When monoclinic Cd2SeS [Cm] is calculated with DFT (LDA) (remark: doubtful: it includes the strain energy of another functional's geometry), the enthalpy of mixing ΔH_mix from the P63mc end members CdSe and CdS is 2.729 meV per atom.

When trigonal Cd6SeS5 [P31m] is calculated with DFT (LDA) (remark: doubtful: it includes the strain energy of another functional's geometry), the enthalpy of mixing ΔH_mix from the P63mc end members CdSe and CdS is 1.896 meV per atom.